Computed values

| Crystal | Space group | Case | Method | Remark | Result |
|---|---|---|---|---|---|
| tetragonal perovskite potassium niobate | - | europium-for-potassium substitution, 16.7% Eu | optPBE-vdW | doubtful | net spin moment of the cell 6.817 μB; largest spin moment on one atom 6.474 μB |
| 2H-tungsten diselenide | P63/mmc, No. 194 | iron-for-tungsten substitution, 1 in 8 | r2SCAN+rVV10 | - | net spin moment of the cell 2 μB; largest spin moment on one atom 2.542 μB |
| MgCdZn4Te6 | P1 | neutral H interstitial, 36-atom cell | DFT (PBEsol) | doubtful: the moment doesn't fit the electron count, so bands are partly filled on this k-mesh | net spin moment of the cell 0.889 μB; largest spin moment on one atom 0.104 μB |
| InGa3Al2N6 | C2 | C substituting for N (site 1 of 3), 1 in 18 | r2SCAN meta-GGA | - | net spin moment of the cell 1 μB; largest spin moment on one atom 0.384 μB |
| NbAgCs2Se4 | Fddd, No. 70 | tin-for-niobium substitution, 1 in 4 | DFT-LDA | - | net spin moment of the cell 0.996 μB; largest spin moment on one atom 0.131 μB |
| molybdite (molybdenum trioxide) | - | palladium-for-molybdenum substitution, 12.5% Pd | optB86b-vdW | - | net spin moment of the cell 2.002 μB; largest spin moment on one atom 0.793 μB |
| Al2Ca2Se5 | P-3m1, No. 164 | germanium-for-aluminum substitution, 1 in 8 | DFT-LDA | doubtful: the moment doesn't fit the electron count, so bands are partly filled on this k-mesh | net spin moment of the cell 0.556 μB; largest spin moment on one atom 0.126 μB |
| MgAl2Se4 | P-42m | As substituting for Se, 1 in 16 | v2-sregTM | - | net spin moment of the cell 0.993 μB; largest spin moment on one atom 0.350 μB |
| WNaKO2F4 | P4/nmm, No. 129 | neutral oxygen vacancy (site 1 of 2), 36-atom cell | r2SCAN meta-GGA | - | net spin moment of the cell 2 μB; largest spin moment on one atom 0.421 μB |
| magnesium metasilicate post-perovskite | Cmcm, No. 63 | bismuth-for-silicon substitution, 25% Bi | SCAN | - | net spin moment of the cell 1 μB; largest spin moment on one atom 0.419 μB |
| CrRuFeGe | R3m | Si substituting for Ge, 1 in 8 | optPBE-vdW | - | net spin moment of the cell 0.001 μB; largest spin moment on one atom 2.074 μB |
| chalcopyrite MgSiAs2 | I-42d | Au substituting for Si, 6.25% Au | DFT (PBEsol) | doubtful | net spin moment of the cell 0.491 μB; largest spin moment on one atom 0.049 μB |
| wurtz-stannite CdCu2SiS4 | - | bismuth-for-sulfur substitution (site 1 of 3), 1 in 16 | DFT (PBEsol) | doubtful: the moment doesn't fit the electron count, so bands are partly filled on this k-mesh | net spin moment of the cell 0.805 μB; largest spin moment on one atom 0.136 μB |
| FeLa2LiO6 | R-3, No. 148 | scandium-for-iron substitution, 1 in 4 | r2SCAN+rVV10 | not the ground state | net spin moment of the cell 7 μB; largest spin moment on one atom 2.474 μB |
| LaCsTe2 | R-3m, No. 166 | bismuth-for-tellurium substitution, 1 in 14 | DD-r2SCANH | - | net spin moment of the cell 1 μB; largest spin moment on one atom 0.512 μB |
| alpha-vanadium pentoxide | - | arsenic-for-oxygen substitution (2-fold site), 1 in 20 | vdW-DF-C09 | - | net spin moment of the cell 5 μB; largest spin moment on one atom 0.909 μB |
| Zn3Hg3SeTe5 | Pm, No. 6 | gold-for-mercury substitution (site 3 of 3), 1 in 6 | N12 | doubtful | net spin moment of the cell 0.381 μB; largest spin moment on one atom 0.046 μB |
| ordered Si0.5Ge0.5 | P63mc, No. 186 | manganese-for-silicon substitution (site 1 of 3), 1 in 18 | TASK | doubtful: the moment doesn't fit the electron count, so bands are partly filled on this k-mesh | net spin moment of the cell 3.447 μB; largest spin moment on one atom 3.893 μB |
| Al2ScN3 | I-4m2, No. 119 | iron-for-aluminum substitution, 1 in 10 | mBJ | - | net spin moment of the cell 5 μB; largest spin moment on one atom 3.846 μB |
| In6ReO12 | R-3 | neutral O vacancy (4-fold site), 38-atom cell | DFT-LDA | - | net spin moment of the cell 1.973 μB; largest spin moment on one atom 0.584 μB |
| β-iron disilicide | - | chlorine-for-silicon substitution (site 1 of 2), 1 in 16 | DFT (PBEsol) | - | net spin moment of the cell 0.995 μB; largest spin moment on one atom 0.395 μB |
| ramsdellite titanium dioxide | - | gadolinium-for-titanium substitution, 1 in 8 | TM | - | net spin moment of the cell 6 μB; largest spin moment on one atom 6.569 μB |
| magnesium orthosilicate | Cmc21, No. 36 | iridium-for-magnesium substitution (4-fold site), 1 in 12 | DFT-LDA | - | net spin moment of the cell 1 μB; largest spin moment on one atom 0.702 μB |
| PdNa2Se2 | Cmc21, No. 36 | chlorine-for-selenium substitution (site 2 of 2), 8.33% Cl | r2SCAN+D3(BJ) | - | net spin moment of the cell 1 μB; largest spin moment on one atom 0.252 μB |
| Ba2PI | R-3m, No. 166 | neutral barium vacancy, 28-atom cell | PBEsol+SOC | - | net spin moment of the cell 1.996 μB; largest spin moment on one atom 0.207 μB; largest orbital moment on one atom, in size 0.002 μB |
| PdPt5 | P4/mmm, No. 123 | iron-for-palladium substitution, 1 in 4 | HSE06 hybrid DFT | doubtful | net spin moment of the cell 17.15 μB |
| Pb2CoTeO6 | C2/m | Cr substituting for Co, 1 in 4 | r2SCAN+rVV10 | doubtful: the cell isn't fully relaxed | net spin moment of the cell 11.67 μB; largest spin moment on one atom 2.688 μB |
| Al2In4NP5 | Pm, No. 6 | silicon-for-phosphorus substitution (site 4 of 5), 1 in 10 | r2SCAN meta-GGA | doubtful: the moment doesn't fit the electron count, so bands are partly filled on this k-mesh | net spin moment of the cell 0.630 μB; largest spin moment on one atom 0.154 μB |
| InBi3O6 | R-3, No. 148 | arsenic-for-oxygen substitution (4-fold site), 1 in 24 | DFT (PBEsol) | - | net spin moment of the cell 1 μB; largest spin moment on one atom 0.298 μB |
| Mn6Ca3S2I16 | P1, No. 1 | far pair | DFT-LDA | - | net spin moment of the cell 28 μB; largest spin moment on one atom 4.421 μB |
| YK2SbTe4 | P2/m, No. 10 | neutral yttrium vacancy, 32-atom cell | r2SCAN meta-GGA | doubtful: the moment doesn't fit the electron count, so bands are partly filled on this k-mesh | net spin moment of the cell 2.861 μB; largest spin moment on one atom 0.169 μB |
| rhombohedral perovskite lanthanum aluminate | - | rhenium-for-aluminum substitution, 1 in 8 | PBEsol+SOC | doubtful: the moment doesn't fit the electron count, so bands are partly filled on this k-mesh | net spin moment of the cell 1.888 μB; largest spin moment on one atom 1.402 μB; largest orbital moment on one atom, in size 0.096 μB |